Relaxed structures from a DFT study of Au on Pt's site at the 1/2⟨110⟩ edge dislocation in Pt (Fm-3m)

They can include metastable forms and reference structures, such as a clean host or a free molecule. Learned potentials proposed many of the starting structures, and made any amorphous part.

The defect in the perfect supercell (AuPt287), relaxed in PBEsol with the first 48 atoms held:
288
Lattice="22.173 0 0 11.0865 20.3671 0 0 0 9.6012" pbc="T T T"
Pt 5.543 6.789 0
Pt 8.315 6.789 0
Pt 11.087 6.789 0
Pt 13.858 6.789 0
Pt 9.701 2.263 0.8
Pt 18.016 9.052 0.8
Pt 20.787 9.052 0.8
Pt 23.559 9.052 0.8
Pt 20.787 15.841 0.8
Pt 8.315 4.526 1.6
Pt 11.087 4.526 1.6
Pt 19.401 11.315 1.6
Pt 22.173 11.315 1.6
Pt 9.701 0 2.4
Pt 6.929 6.789 2.4
Pt 9.701 6.789 2.4
Pt 12.472 6.789 2.4
Pt 20.787 13.578 2.4
Pt 16.63 9.052 3.2
Pt 19.401 9.052 3.2
Pt 22.173 9.052 3.2
Pt 24.945 9.052 3.2
Pt 9.701 4.526 4.001
Pt 20.787 11.315 4.001
Pt 5.543 6.789 4.801
Pt 8.315 6.789 4.801
Pt 11.087 6.789 4.801
Pt 13.858 6.789 4.801
Pt 9.701 2.263 5.601
Pt 18.016 9.052 5.601
Pt 20.787 9.052 5.601
Pt 23.559 9.052 5.601
Pt 20.787 15.841 5.601
Pt 8.315 4.526 6.401
Pt 11.087 4.526 6.401
Pt 19.401 11.315 6.401
Pt 22.173 11.315 6.401
Pt 9.701 0 7.201
Pt 6.929 6.789 7.201
Pt 9.701 6.789 7.201
Pt 12.472 6.789 7.201
Pt 20.787 13.578 7.201
Pt 16.63 9.052 8.001
Pt 19.401 9.052 8.001
Pt 22.173 9.052 8.001
Pt 24.945 9.052 8.001
Pt 9.701 4.526 8.801
Pt 20.787 11.315 8.801
Pt 0.01 0.017 0.001
Pt 5.547 0.002 0
Pt 8.316 0.001 0
Pt 11.086 0.001 0
Pt 13.856 0.001 -0.001
Pt 19.393 0.016 0.001
Pt 16.629 6.79 -0.001
Pt 24.945 6.79 -0.001
Pt 8.315 13.575 0.001
Pt 11.087 13.575 0.001
Pt 16.629 13.578 -0.001
Pt 19.401 13.578 0
Pt 22.173 13.578 0
Pt 24.945 13.578 -0.001
Pt 1.394 2.275 0.801
Pt 4.161 2.265 0.8
Pt 6.93 2.264 0.8
Pt 12.472 2.264 0.8
Pt 15.242 2.264 0.799
Pt 18.009 2.275 0.801
Pt 20.788 2.267 0.796
Pt 6.929 9.051 0.8
Pt 9.701 9.051 0.801
Pt 12.473 9.052 0.8
Pt 15.244 9.053 0.8
Pt 26.331 9.053 0.8
Pt 9.701 15.826 0.811
Pt 12.47 15.844 0.798
Pt 15.245 15.842 0.798
Pt 18.017 15.841 0.799
Pt 23.558 15.841 0.799
Pt 26.329 15.841 0.798
Pt 29.105 15.844 0.798
Pt 2.774 4.529 1.6
Pt 5.545 4.527 1.6
Pt 13.857 4.527 1.6
Pt 16.628 4.529 1.6
Pt 19.401 4.53 1.597
Pt 22.173 4.53 1.597
Pt 8.315 11.313 1.601
Pt 11.087 11.313 1.601
Pt 13.858 11.316 1.6
Pt 16.63 11.315 1.6
Pt 24.945 11.315 1.599
Pt 27.716 11.316 1.6
Pt 11.097 18.105 1.612
Pt 13.864 18.105 1.597
Pt 16.634 18.105 1.599
Pt 19.403 18.104 1.6
Pt 22.172 18.104 1.6
Pt 24.941 18.104 1.599
Pt 27.712 18.105 1.597
Pt 30.48 18.105 1.612
Pt 1.389 0.003 2.397
Pt 4.16 0.001 2.399
Pt 6.93 0.001 2.401
Pt 12.472 0.001 2.4
Pt 15.243 0 2.399
Pt 18.014 0.002 2.397
Pt 20.788 -0.002 2.392
Pt 4.157 6.789 2.4
Pt 15.244 6.789 2.4
Pt 18.015 6.791 2.4
Pt 20.787 6.789 2.4
Pt 23.559 6.791 2.4
Pt 9.701 13.568 2.41
Pt 12.471 13.579 2.4
Pt 15.243 13.579 2.398
Pt 18.015 13.578 2.399
Pt 23.559 13.578 2.399
Pt 26.331 13.579 2.398
Pt 29.104 13.578 2.4
Pt 2.774 2.264 3.201
Pt 5.545 2.264 3.201
Pt 8.316 2.264 3.2
Pt 11.087 2.263 3.2
Pt 13.858 2.264 3.2
Pt 16.628 2.264 3.2
Pt 19.401 2.263 3.194
Pt 22.174 2.264 3.194
Pt 5.543 9.052 3.2
Pt 8.314 9.051 3.201
Pt 11.087 9.051 3.201
Pt 13.859 9.052 3.2
Pt 11.087 15.841 3.203
Pt 13.86 15.841 3.198
Pt 16.631 15.841 3.198
Pt 19.402 15.841 3.2
Pt 22.173 15.841 3.2
Pt 24.944 15.841 3.198
Pt 27.715 15.84 3.198
Pt 30.487 15.841 3.203
Pt 4.159 4.527 4.001
Pt 6.93 4.527 4.001
Pt 12.472 4.526 4.001
Pt 15.243 4.527 4.001
Pt 18.016 4.527 3.998
Pt 20.787 4.529 3.996
Pt 23.559 4.527 3.998
Pt 6.929 11.314 4.001
Pt 9.701 11.312 4.003
Pt 12.473 11.314 4.001
Pt 15.245 11.315 3.999
Pt 18.016 11.315 4
Pt 23.558 11.315 4
Pt 26.329 11.315 3.999
Pt 12.487 18.104 3.999
Pt 15.25 18.104 3.999
Pt 18.017 18.104 4
Pt 20.787 18.104 4
Pt 23.558 18.104 4
Pt 26.325 18.104 3.999
Pt 29.088 18.104 3.998
Pt 31.874 18.104 3.998
Pt 0.002 0 4.794
Pt 2.774 0.001 4.8
Pt 5.545 0.001 4.801
Pt 8.316 0 4.801
Pt 11.087 0 4.8
Pt 13.858 0.001 4.8
Pt 16.629 0 4.799
Pt 19.401 0 4.794
Pt 16.629 6.79 4.8
Pt 19.401 6.79 4.8
Pt 22.174 6.79 4.8
Pt 24.945 6.79 4.8
Pt 8.314 13.577 4.804
Pt 11.088 13.578 4.804
Pt 13.86 13.577 4.798
Pt 16.631 13.577 4.799
Pt 19.402 13.578 4.8
Pt 22.172 13.578 4.8
Pt 24.944 13.577 4.799
Pt 27.714 13.577 4.798
Pt 1.385 2.263 5.598
Pt 4.157 2.262 5.601
Pt 6.929 2.263 5.601
Pt 12.473 2.263 5.601
Pt 15.246 2.262 5.6
Pt 18.018 2.262 5.598
Pt 20.787 2.273 5.588
Pt 6.929 9.05 5.6
Pt 9.701 9.052 5.6
Pt 12.473 9.05 5.6
Pt 15.244 9.052 5.601
Pt 26.331 9.052 5.601
Pt 9.7 15.843 5.605
Pt 12.475 15.839 5.601
Pt 15.245 15.841 5.599
Pt 18.016 15.84 5.599
Pt 23.558 15.84 5.599
Pt 26.329 15.84 5.599
Pt 29.099 15.838 5.601
Pt 2.772 4.526 6.399
Pt 5.543 4.526 6.401
Pt 13.859 4.526 6.401
Pt 16.63 4.526 6.399
Pt 19.401 4.528 6.398
Pt 22.174 4.528 6.398
Pt 8.315 11.312 6.402
Pt 11.087 11.311 6.402
Pt 13.86 11.312 6.399
Pt 16.631 11.314 6.4
Pt 24.943 11.314 6.4
Pt 27.714 11.312 6.399
Pt 11.095 18.104 6.385
Pt 13.863 18.104 6.401
Pt 16.634 18.104 6.399
Pt 19.403 18.104 6.4
Pt 22.172 18.104 6.4
Pt 24.941 18.104 6.399
Pt 27.712 18.103 6.4
Pt 30.478 18.103 6.385
Pt 4.159 0 7.201
Pt 6.931 0.001 7.201
Pt 12.472 0 7.2
Pt 15.244 -0.001 7.2
Pt 20.788 0.016 7.186
Pt 4.157 6.789 7.2
Pt 15.244 6.788 7.2
Pt 18.015 6.79 7.2
Pt 20.787 6.79 7.199
Pt 23.559 6.79 7.2
Pt 9.701 13.574 7.202
Pt 12.479 13.566 7.197
Pt 15.247 13.577 7.199
Pt 18.016 13.577 7.2
Pt 23.558 13.577 7.2
Pt 26.328 13.577 7.199
Pt 29.095 13.566 7.197
Pt 12.47 20.365 7.2
Pt 29.105 20.365 7.199
Pt 2.771 2.263 8
Pt 5.543 2.263 8
Pt 8.315 2.264 8.001
Pt 11.087 2.263 8.001
Pt 13.859 2.263 8
Pt 16.631 2.263 8
Pt 19.401 2.267 7.997
Pt 22.174 2.266 7.997
Pt 5.543 9.051 8.001
Pt 8.315 9.05 8.001
Pt 11.087 9.051 8.001
Pt 13.859 9.051 8.001
Pt 11.096 15.825 7.996
Pt 13.861 15.839 8
Pt 16.633 15.84 7.999
Pt 19.402 15.84 8
Pt 22.172 15.84 8
Pt 24.942 15.839 7.999
Pt 27.713 15.839 8
Pt 30.479 15.825 7.996
Pt 4.157 4.526 8.801
Pt 6.929 4.526 8.801
Pt 12.473 4.526 8.8
Pt 15.244 4.526 8.8
Pt 18.015 4.529 8.799
Pt 20.787 4.528 8.798
Pt 23.559 4.529 8.798
Pt 6.929 11.312 8.802
Pt 9.701 11.313 8.802
Pt 12.473 11.312 8.802
Pt 15.244 11.315 8.8
Pt 18.015 11.315 8.801
Pt 23.559 11.315 8.801
Pt 26.331 11.315 8.8
Pt 12.491 18.105 8.8
Pt 15.258 18.104 8.8
Pt 18.02 18.104 8.8
Pt 20.787 18.104 8.801
Pt 23.555 18.104 8.8
Pt 26.317 18.104 8.8
Pt 29.084 18.104 8.798
Au 31.874 18.104 8.799
Pt 2.776 0.002 9.599
Pt 16.628 0.002 9.599
Pt 19.401 6.791 9.6
Pt 22.173 6.791 9.6
Pt 13.857 13.578 9.6
Pt 27.717 13.578 9.6
